DFT (r2SCAN) gives the vacancy-C pair (V_O–C_O) in α-alumina (total spin moment of 1 μB in the -1 charge state and 0 μB in the -2 charge state, with a metastable structure in the -2 charge state) (remark: this method missed its lab check) a (-1/-2) CTL above the VBM of 4.73 eV and a (-1/-2) CTL below the CBM of 2.42 eV.

r2SCAN on r2SCAN+rVV10 geometries predicts that a Cl atom (bonded to P; one of 3 alike) of intact adsorbed POCl3 on adsorbate-free Cu (111) facet (surface coverage 1.14 nm⁻²) (remark: at best metastable, as a reacted form is lower) has a ground-state Bader charge of Cl of -0.56 e, a Bader charge of Cl with the core hole (hole charge included) of 0.01 e and an increase in the adsorbate's Bader electron population with the core hole (an overestimate of the charge transfer) of 0.88.

DFT (r2SCAN) predicts that N on P's site next to interstitial H in zinc-blende GaP (F-43m) (charge -1) has a mean Bader charge per atom for 3 P atoms lying 4.6 Å from the defect center of -0.81 e.

LAK on r2SCAN geometries gives a Zn atom (bonded to 4 O; 3.74 Å from the defect) at an O vacancy holding two H (charge 0; as two H on metals; the missing O was bonded to 1 In and 3 Zn; nearest metals Zn at 1.9 Å, Zn at 2.0 Å, In at 2.1 Å, Zn at 2.7 Å and Zn at 2.9 Å) in amorphous In-Zn mixed oxide with a molar In-to-Zn ratio of 1:2 (remark: such values missed their lab check; a learned potential made the glass) a ⁶⁷Zn quadrupole coupling constant (C_Q) of 17.5 MHz.

r2SCAN+rVV10//rev-vdW-DF2 gives WOF(a) → WF(a) + O(a) on Si-terminated t-WSi2(112) predosed to a coverage of 9.6 F atoms/nm² (A = 1.24 nm²) (remark: this method puts whole depositions too far uphill; the surface itself rearranges; the layer rearranges into a higher form than its reference, and a lower one may exist; may include a further rebuilding of the surface) a reaction energy with each species adsorbed separately of -0.14 eV.

rev-vdW-DF2//r2SCAN+rVV10 predicts that the reaction Mg (adatom) + Ga (top layer) → Mg (top layer) + Ga (adatom) (an adatom's exchange into the top layer) on clean GaP (110) facet (surface supercell of 1.25 nm²) (remark: not checked against measurements) has an energy of the products relative to the reactants of -0.01 eV.

harmonic transition-state theory on rev-vdW-DF2 predicts that H2O* → OH* + H* on Ir(211) precovered with 9.1 O/nm² (A = 1.09 nm²) (remark: this method missed its lab check on clean surfaces' barriers; the layer has a lower arrangement that the search missed; the search may have missed a lower arrangement of the layer) has a log10 of the forward rate constant in s⁻¹ at 200 °C of -0.2, a log10 of the forward rate constant in s⁻¹ at 300 °C of 2.1, a log10 of the forward rate constant in s⁻¹ at 400 °C of 3.7 and a log10 γ (reaction probability per gas-phase collision with the surface, no blocking by the layer, 300 °C) of -5.9.

hybrid DFT (HSE06) gives N on O's site in amorphous Ga-Zn oxide (Ga:Zn = 1:1) (at an O site originally bonded to Ga at 1.86 Å, Ga at 1.87 Å, Zn at 1.93 Å, Fermi level at the conduction band minimum, against ½N2 and ½O2) (remark: a learned potential made the glass; not checked against measurements, and a related check on crystals missed; one site in one model) a formation energy in charge state +1 of 6.68 eV and a formation energy in charge state -1 of 3.29 eV.

CCSD(T)//ωB97X-D3(BJ) gives the gas-phase dissociation Ru(allyl)I(CO) → Ru(allyl)(CO) + I (remark: not checked against measurements; some of this molecule's thresholds have a large triples correction) a bond cleavage energy at 0 K of 3.02 eV.

DFT (r2SCAN) predicts that a Zn atom (with a share of the trapped electrons; neighbours O at 1.92, 2.00 and 2.02 Å; nearest metal Zn at 2.41 Å; 1.82 Å from the defect) at an O vacancy with one H 3.7 Å away (charge -1; as H on metal; the missing O was bonded to 1 In and 2 Zn; the metals nearest to the vacant site are Zn at 1.7 Å, In at 1.8 Å, Zn at 1.8 Å, Zn at 3.0 Å and In at 3.4 Å) in amorphous In-Zn mixed oxide with a molar In-to-Zn ratio of 2:1 (remark: not checked against measurements; a learned potential made the glass; it may ionize in a larger cell; metals trap two of the electrons, and in HSE06 such forms are almost never as stable as charge +1; without the cell's charged background, about 0.2 eV higher per unit of positive charge; with the core hole its sign may differ) has a ΔE_B(Zn 1s, initial state) with respect to the pristine-film Zn average of 0.50 eV and an initial-state contribution to the Zn 1s binding energy shift, referenced to the same atom with no defect present of 0.75 eV.

TASK predicts that interstitial H near the interface of SiO2 on the polar faces of GaN (1.5 Å into the amorphous SiO2 from interface 1, the Ga face, (0001), of GaN against SiO2, bonded to 1 O at charge +1, bonded to 1 Ga at charge -1) (remark: one site in one model; shallow levels aren't counted) has a stable charge state q at E_F = E_V (GaN) of 1 e and a stable charge state at the CBM of GaN of -1 e.

rev-vdW-DF2 gives the reaction CH3C(O)CHC(CH2)O* → CH3C(O)CHCCH2* + O* on Si-terminated IrSi(011) (axes b < a < c) precovered with 2.5 OH per nm² (1.57 nm² cell) (remark: this method missed its lab check on clean surfaces' barriers) a forward activation barrier from the adsorbed reactant of 1.27 eV, an E_a of the reverse step, with the products adsorbed apart as the reference of 0.54 eV and a transition-state energy relative to that on the clean surface, both referenced to the gas phase of -0.12 eV.

HSE06+D3(BJ)//r2SCAN+rVV10 predicts that a 2-atom Ta cluster on bare GaN(10-10) (lowest form found, unreacted with the surface) (remark: the same calculation in r2SCAN+rVV10 missed its lab check; the intact adatom is only metastable; rests on an intact structure that is metastable against reacting with the surface) has a per-atom dissociation energy of the supported cluster into isolated adatoms of -0.25 eV and a single-atom removal energy, referenced to an isolated adatom on the surface of -0.50 eV.

B3LYP-D4/C-PCM gives the third transition state (TS3) on the pathway in which HF2⁻ attacks Zr(OH)3-OZr(OH)3 (a cluster representing ZrO2) in water and cleaves its Zr–O bond (2 further explicit waters, etchant at 1 mol/L, a path on which the metal first binds the new group; at this point: H transfer) a distance between the central Zr and the leaving O of 2.142 Å and an imaginary frequency (absolute value) of 1326 1/cm.

DFT (r2SCAN) gives the Si-O pair (Si_In–O_P) in InP (indium phosphide) (charge +2, atom: P with 1 Si at 2.30 Å and 3 In at 2.60 to 2.61 Å, 2.3 Å from the defect) a ground-state Bader charge of P of -1.04 e and a change in P Bader charge relative to the perfect crystal of -0.22 e.

rev-vdW-DF2 gives the reaction H2* → 2 H* on Ru(10-15) precovered with 1.8 dmpd per nm² (1.69 nm² cell, dmpd: 2,4-dimethylpentadienyl) a d_TS(H–H) of the breaking bond of 1.01 Å, an imaginary frequency of the transition state (magnitude, rigid slab) of 243 1/cm, a net atomic Bader charges summed over the adsorbate in the transition state of -0.15 e and a zero-point energy correction to the forward activation energy of -0.04 eV.